Task: estimate the transition-state theory on optB88-vdW//r2SCAN+rVV10 result for the reaction O-H* + Ru(EtCp)2 → O-Ru(EtCp)* + EtCpH (Ru(EtCp)2 = bis(ethylcyclopentadienyl)ruthenium) at a full inhibitor layer of hexamethyldisilazane (bound by SiMe3(NHSiMe3) + H* → SiC3H9* + SiC3H11N; 2.8 per nm²), less one molecule per cell, on amorphous SiO2 with 4.1 OH per nm² (1.45 nm² cell, gas at 10 Pa) (remark: not checked against measurements; one patch of a glass that a learned potential made; the slab has a lower form; with estimated vibrations).
Answer: lg(k_des/s⁻¹) for gaseous product desorption, T = 250 °C 9.2